[r2SCAN] HfTi2N [Cmmm]: D(E) averaged from about 0.4 eV below to about 0.4 eV above EF = 0.497 states/eV per atom
[HSE06] Li2MnTeO6 [C2], (100) surface, 7.1 Å film: mean nearest-neighbour (NN) spacing = 1.850 Å, slab thickness between the outermost nuclei = 6.958 Å, smallest interatomic separation = 1.634 Å
[r²SCAN+SOC] (100)-oriented LaCN2F surface [Cmcm], 7.7 Å thick: ionization potential = 5.3 eV
[HSE06] La2Pt3InGa4 [P-4m2], neutral Ga_La defect, 30-atom supercell: D(E) averaged from about 0.4 eV below to about 0.4 eV above EF = 0.432 states/eV per atom